| Compound | System | Method | Remark | Result |
|---|---|---|---|---|
| amorphous SiO2 bearing 4.1 silicon-bound CH3 groups per square nanometer | C atom (in C2H6Ga; bonded to 3 H and Ga; one of 2 alike) of reacted GaMe3 (split into C2H6Ga (on O) and CH3 (on Si)), at a coverage of 0.69/nm² | HSE06 ΔSCF on r2SCAN+rVV10 geometries | its lab check passed, but had no case like this; one small patch, and a learned potential made the glass; other products may be lower | E_B(C 1s) (adsorbate-free surface E_vac = 0, calibrated to one experimental line) 289.44 eV |
| pristine Ru(0001) | C atom (in CH3; bonded to 3 H, and to 3 Ru of the surface) of reacted SiMe3F (split into C2H6FSi (on Ru) and CH3 (on Ru)), at a coverage of 0.99/nm² | RPBE ΔSCF on r2SCAN+rVV10 geometries | its lab check passed, but had no case like this; other products may be lower | C 1s BE (vs. E_F, one-point calibration to experiment) 284.59 eV |
| (2×2) phase of fcc-site O on Ir(111) at 1/4 ML coverage | C atom (bonded to 3 H and C; one of 2 alike) of intact adsorbed iPrOH, at a coverage of 0.98/nm² | RPBE ΔSCF on r2SCAN+rVV10 geometries | the hole is probably overscreened in this small cell | C 1s BE (vs. E_F, one-point calibration to experiment) 284.97 eV |
| pristine GaAs (110) facet | C atom (in C2H5; bonded to 2 H and C, and to Ga of the surface) of reacted ZnEt2 (split into C2H5Zn (on As) and C2H5 (on Ga)), at a coverage of 0.74/nm² | r2SCAN ΔSCF on r2SCAN+rVV10 geometries | its lab check passed, but had no case like this; other products may be lower | E_B(C 1s) (adsorbate-free surface E_vac = 0, calibrated to one experimental line) 288.11 eV |
| amorphous Al2O3 with 7.2 OH per nm² | C atom (bonded to 2 C and N) of intact adsorbed aniline, coverage 0.90 per nm² | PBEsol ΔSCF on r2SCAN+rVV10 geometries | one small patch, and a learned potential made the glass; the surface is metastable, as it has a lower form | E_B(C 1s) (adsorbate-free surface E_vac = 0, calibrated to one experimental line) 291.52 eV |
| bare NiSi(010), in the setting Pnma, whose b is the shortest axis | C atom (bonded to H and 2 C, and to Ni of the surface; one of 2 alike) of intact adsorbed benzene, coverage 0.89 per nm² | RPBE ΔSCF on r2SCAN+rVV10 geometries | its lab check passed, but had no case like this; the thin slab distorts; the surface is metastable, as it has a lower form | C 1s BE (vs. E_F, one-point calibration to experiment) 284.46 eV |
| pristine W(110) | C atom (in C8H10O2Ru; bonded to O and Ru, and to 3 W of the surface; C-O 1.31 Å, C-Ru 2.03 Å, C-surface W 2.19 to 2.33 Å) of reacted tricarbonyl(2,3-dimethylbutadiene)ruthenium (split into C8H10O2Ru (on W) and CO (on W)), at a coverage of 0.88/nm² | r2SCAN ΔSCF on r2SCAN+rVV10 geometries | its lab check passed, but had no case like this; other products may be lower | C 1s BE (vs. E_F, one-point calibration to experiment) 284.84 eV |
| AlN(0001) with three NH2 and one NH3 per four outermost Al atoms, one on each | C atom (in C4HF5; bonded to 2 F and C) of reacted hexafluorobutadiene (split into C4HF5 (with H from the slab, on N) and F (with no bond to the surface)), at a coverage of 1.00/nm² | PBEsol ΔSCF on r2SCAN+rVV10 geometries | its lab check passed, but had no case like this; the slab has an unscreened polarization field; the slab's own field lowers the top's lines by roughly 0.55 eV against the substrate's; other products may be lower | E_B(C 1s) (adsorbate-free surface E_vac = 0, calibrated to one experimental line) 293.19 eV |
| Mo(110) with one threefold-site O atom per two top-layer Mo atoms (2×1 periodicity) | C atom (in CH3; bonded to 3 H, and to 3 Mo of the surface) of reacted AlMe2(OiPr) (split into C4H10AlO (on Mo and O) and CH3 (on Mo)), at a coverage of 0.89/nm² | PBEsol ΔSCF on r2SCAN+rVV10 geometries | its lab check passed, but had no case like this; other products may be lower | C 1s BE (vs. E_F, one-point calibration to experiment) 283.96 eV |
| bare CoSi2(111) slab whose topmost trilayer is Si–Co–Si | C atom (bonded to 3 H and N; one of 3 alike) of intact adsorbed NMe3, at a coverage of 0.91/nm² | r2SCAN ΔSCF on r2SCAN+rVV10 geometries | its lab check passed, but had no case like this | C 1s BE (vs. E_F, one-point calibration to experiment) 285.79 eV |
| gaseous (N,N'-diisopropylacetamidinato)copper dimer ([Cu(iPr-amd)]2) | C atom (bonded to 3 H and C; C-C 1.53 Å; one of 8 alike), isolated molecular species | r2SCAN ΔSCF on r2SCAN+rVV10 geometries | its lab check passed, but lacked some of these elements | C 1s BE (vs. E_vac, one-point calibration to experiment) 289.89 eV; ΔBE(C 1s) vs. gas-phase CH4 (reference C bonded to 4 H) -0.95 eV; ΔBE_initial(C 1s) vs. C bonded to 4 H in CH4(g) 0.09 eV; screening contribution to the C 1s binding energy shift with respect to C bound to 4 H atoms in gaseous CH4 -1.04 eV |
| pristine RuAl (110) facet | C atom (bonded to 2 C and 2 Co) of intact adsorbed dicobalt hexacarbonyl tert-butylacetylene, at a coverage of 1.00/nm² | PBEsol ΔSCF on r2SCAN+rVV10 geometries | its lab check passed, but had no case like this; at best metastable, as a reacted form is lower | C 1s BE (vs. E_F, one-point calibration to experiment) 283.94 eV |
| bare Si(100), with buckled dimers (p(2×2)) | C atom (bonded to 3 H and Pt; C-Pt 2.03 Å; one of 2 alike) of intact adsorbed Pt(MeCp)Me3, coverage 0.85 per nm² | r2SCAN ΔSCF on r2SCAN+rVV10 geometries | its lab check passed, but had no case like this; partly dissociated, with a bond stretched by over 18%; at best metastable, as a reacted form is lower; less sure, as electrons probably drifted into a level that the hole pulls down | E_B(C 1s) (adsorbate-free surface E_vac = 0, calibrated to one experimental line) 289.44 eV |
| amorphous HfO2 with 6.7 OH per nm² | C atom (in C5H9O2; bonded to 4 C) of reacted tBuCOOH (split into C5H9O2 (on Hf) and H (on O)), coverage 0.84 per nm² | PBEsol ΔSCF on r2SCAN+rVV10 geometries | its lab check passed, but had no case like this; one small patch, and a learned potential made the glass; other products may be lower | E_B(C 1s) (adsorbate-free surface E_vac = 0, calibrated to one experimental line) 290.29 eV |
| bare Co(0001) | C atom (in C10H8Co; bonded to 2 C and Co, and to 2 Co of the surface; one of 2 alike) of reacted CoCp2 (split into C10H8Co (on Co) and 2 × H (on Co)), coverage 1.19 per nm² | r2SCAN ΔSCF on r2SCAN+rVV10 geometries | its lab check passed, but had no case like this; other products may be lower | C 1s BE (vs. E_F, one-point calibration to experiment) 284.12 eV |
| gaseous bis(1-dimethylamino-2-methyl-2-propoxo)nickel (Ni(dmamp)2) | C atom (bonded to O and 3 C; one of 2 alike), isolated molecular species | r2SCAN ΔSCF on r2SCAN+rVV10 geometries | its lab check passed, but lacked some of these elements | C 1s BE (vs. E_vac, one-point calibration to experiment) 291.04 eV; ΔBE(C 1s) vs. gas-phase CH4 (reference C bonded to 4 H) 0.20 eV; ΔBE_initial(C 1s) vs. C bonded to 4 H in CH4(g) 1.59 eV; screening contribution to the C 1s binding energy shift with respect to C bound to 4 H atoms in gaseous CH4 -1.39 eV |
| bare a-InGaZnO4 surface | C atom (in C4H10In; bonded to 3 H and C; one of 2 alike) of reacted InEt3 (split into C4H10In (on O) and C2H5 (on In)), at a coverage of 0.86/nm² | r2SCAN ΔSCF on r2SCAN+rVV10 geometries | its lab check passed, but had no case like this; one small patch, and a learned potential made the glass; other products may be lower | E_B(C 1s) (adsorbate-free surface E_vac = 0, calibrated to one experimental line) 290.60 eV |
| 4H-SiC(0001), with one OH on each top Si atom | C atom (in C5H9N2, which has no bond to the surface; bonded to 3 H and N; one of 2 alike) of reacted 1,3-dimethylimidazol-2-ylidene (turned into C5H9N2 (with H from the slab, with no bond to the surface)), coverage 1.02 per nm² | PBEsol ΔSCF on r2SCAN+rVV10 geometries | an idealized termination; other products may be lower | E_B(C 1s) (adsorbate-free surface E_vac = 0, calibrated to one experimental line) 292.21 eV; C 1s BE shift from the substrate signal 4.34 eV |
| (0001) surface of β-Si3N4 with NH2 and NH coverages of 6.0 and 6.0 nm⁻² | C atom (in C7H13HfN2; bonded to H, 2 C and Hf; one of 5 alike) of the adsorbed product of the step N-Hf(C5H5)(NMe2)2* + NH3 → N-Hf(C5H5)(NH2)(NMe2)* + HNMe2 (earlier: HfCp(NMe2)3 binds at N-H and loses NMe2 as HNMe2), at a coverage of 0.67/nm² | r2SCAN ΔSCF on r2SCAN+rVV10 geometries | its lab check passed, but had no case like this; the product may have lower forms | E_B(C 1s) (adsorbate-free surface E_vac = 0, calibrated to one experimental line) 288.97 eV |
| bare m-ZrO2(-111) surface | C atom (in C2H6N; bonded to 3 H and N; 1.5 Å above the adsorbate-free surface's top heavy atom) of the adsorbed product of the step SiMe3(NMe2) → SiMe3* + NMe2*, at a coverage of 0.75/nm² | PBEsol ΔSCF on r2SCAN+rVV10 geometries | its lab check passed, but had no case like this; the product may have lower forms | E_B(C 1s) (adsorbate-free surface E_vac = 0, calibrated to one experimental line) 289.95 eV |
| pristine MgO (100) facet | C atom (bonded to 2 H, O and C) of intact adsorbed EtOH, at a coverage of 0.71/nm² | r2SCAN ΔSCF on r2SCAN+rVV10 geometries | - | E_B(C 1s) (adsorbate-free surface E_vac = 0, calibrated to one experimental line) 291.34 eV |